DFT results

With r2SCAN meta-GGA, we obtain for Ac2HfN2Se2 (I4/mmm) (on the lattice of Ac2HfN2S2) a median photon energy of the optical transitions of 5.997 eV.

Calculations on BiF<sub>3</sub> (P6<sub>3</sub>/mmc, no. 194) (at 10 GPa) with r2SCAN meta-GGA yield a median photon energy of the optical transitions of 8.732 eV.

Calculations on β-SnS (-0.8% uniaxial strain along [010]) with DFT-LDA yield a median photon energy of the optical transitions of 2.387 eV.

With r2SCAN meta-GGA, we obtain for LiRbGeF<sub>6</sub> (P312, no. 149) (+2% biaxial strain in the (11-20) plane) a median photon energy of the optical transitions of 16.80 eV, an E<sub>strain</sub> of 1.215 meV/atom and a mean in-plane normal stress in the tension-positive convention of 1.032 GPa.

With r2SCAN+D3(BJ), we obtain for CaAsO<sub>3</sub> (R-3, no. 148) a median photon energy of the optical transitions of 6.874 eV.

Calculations on FeMg<sub>2</sub>H<sub>6</sub> (Fm-3m, no. 225) with r2SCAN meta-GGA yield a median photon energy of the optical transitions of 7.499 eV.

Calculations on Cu<sub>2</sub>BeGeS<sub>4</sub> (Aem2, no. 39) with DFT (PBEsol) (remark: doubtful: it relaxed to a cell whose proportions differ from the given one's by over 8%) yield a median photon energy of the optical transitions of 4.423 eV and an energy relative to the I-4 ordering of 14.16 meV/atom.

With HSE06 hybrid DFT, we obtain for YbI<sub>2</sub> (Pnnm, no. 58) (+1.8% shear strain between [001] and [100]) a median photon energy of the optical transitions of 7.903 eV, an E<sub>strain</sub> of 0.330 meV/atom and a shearing stress (τ) of 0.140 GPa.

With r2SCAN meta-GGA, we obtain for GaBi<sub>3</sub>S<sub>3</sub>Te<sub>3</sub> (Pm, no. 6) (+2.4% biaxial strain in the (001) plane) a median photon energy of the optical transitions of 3.060 eV.

Calculations on 2H beta-GaSe (-0.5% uniaxial strain along [0001]) with rev-vdW-DF2 yield a median photon energy of the optical transitions of 4.308 eV, an E<sub>strain</sub> of 0.127 meV/atom and a uniaxial stress (tension positive) of -0.168 GPa.

With DFT (PBEsol), we obtain for MgTe (P42/mnm) (-0.5% uniaxial strain along [100]) a median photon energy of the optical transitions of 4.910 eV, an E<sub>strain</sub> of 0.038 meV/atom and a uniaxial stress (tension positive) of -0.061 GPa.

Calculations on InAl<sub>3</sub>Ga<sub>2</sub>N<sub>6</sub> (P1, no. 1) with DFT (PBEsol) yield a median photon energy of the optical transitions of 7.265 eV.

With HSE06+BSE, we obtain for Sn<sub>3</sub>P<sub>4</sub> (P-43m, no. 215) (+1.6% biaxial strain in the (111) plane) a median photon energy of the optical transitions of 3.640 eV.

With r2SCAN meta-GGA, we obtain for CsPbI3 (Cmcm) a median photon energy of the optical transitions of 5.085 eV.

Calculations on CdZn<sub>5</sub>GeO<sub>8</sub> (Immm, no. 71) (on the lattice of Zn5CdSnO8) with DFT (PBEsol) yield a median photon energy of the optical transitions of 7.119 eV.

With HSE06+D3, we obtain for OsO<sub>4</sub> (C2/c, no. 15) (at 1.5 GPa) a median photon energy of the optical transitions of 7.702 eV.

Calculations on MgCu<sub>2</sub>SiSSe<sub>3</sub> (Cm, no. 8) (on the lattice of Cu2MnSiSSe3) with DFT (PBEsol) yield a median photon energy of the optical transitions of 4.726 eV.

Calculations on BaGeAs<sub>2</sub>O<sub>8</sub> (C2/m, no. 12) with DFT (PBEsol) yield a median photon energy of the optical transitions of 9.476 eV.

Calculations on KLa2NbO6 (R3) with TASK yield a median photon energy of the optical transitions of 9.744 eV.

With HSE06 hybrid DFT, we obtain for BiInCsH (P3m1, no. 156) (+2% biaxial strain in the (0001) plane) a median photon energy of the optical transitions of 3.098 eV, an E<sub>strain</sub> of 4.335 meV/atom and a mean in-plane normal stress in the tension-positive convention of 1.079 GPa.

Calculations on Nb<sub>2</sub>La<sub>2</sub>BaO<sub>9</sub> (I4/mmm, no. 139) with TASK yield a median photon energy of the optical transitions of 9.095 eV.

Calculations on TlSnAgS<sub>3</sub> (Cmcm, no. 63) (+1.6% biaxial strain in the (001) plane) with DFT-LDA yield a median photon energy of the optical transitions of 2.997 eV.

Calculations on SiNH<sub>6</sub>F (R3m, no. 160) (at 2 GPa) with r2SCAN-L yield a median photon energy of the optical transitions of 10.34 eV.

With G0W0+BSE, we obtain for Al<sub>2</sub>SeSCl<sub>2</sub> (Pm, no. 6) (+1.2% uniaxial strain along [010]) a median photon energy of the optical transitions of 8.696 eV.

With DFT (PBEsol), we obtain for In3Al2AsSb4 (Imm2) (on the lattice of In3Ga2AsSb4) a median photon energy of the optical transitions of 3.084 eV.

With DFT (PBEsol), we obtain for Cu<sub>2</sub>SiSe<sub>3</sub> (Cc, no. 9) (+4.5% biaxial strain in the (100) plane) a median photon energy of the optical transitions of 2.150 eV, an E<sub>strain</sub> of 33.88 meV/atom and a mean in-plane normal stress in the tension-positive convention of 5.613 GPa.

With r2SCAN meta-GGA, we obtain for HgZnMg<sub>4</sub>As<sub>4</sub> (P3m1, no. 156) (-4.5% uniaxial strain along [0001]) a median photon energy of the optical transitions of 3.594 eV, an E<sub>strain</sub> of 13.24 meV/atom and a uniaxial stress (tension positive) of -4.482 GPa.

With r2SCAN meta-GGA, we obtain for Ag2HfTeO6 (R3) a median photon energy of the optical transitions of 8.321 eV.

With SCAN, we obtain for BaHfAs2O8 (P-3m1) (on the lattice of BaHfP2O8) (remark: doubtful: a control may not isolate what it is meant to, or may not be quite as described) a median photon energy of the optical transitions of 10.70 eV.

Calculations on MgSiO<sub>3</sub> post-perovskite (at 1.5 GPa) with DFT (PBEsol) yield a median photon energy of the optical transitions of 12.91 eV.

With r2SCAN meta-GGA, we obtain for CaSbO<sub>3</sub> (R-3, no. 148) a median photon energy of the optical transitions of 6.509 eV.

With DFT (PBEsol), we obtain for Zn<sub>2</sub>PbSrCl<sub>8</sub> (I-4, no. 82) (on the lattice of SrCaZn2Cl8) a median photon energy of the optical transitions of 8.160 eV.